Within r2SCAN+rVV10, TiNb3Te3I5 (space group Cm) is found to have a heat of formation of -0.7 eV atom⁻¹.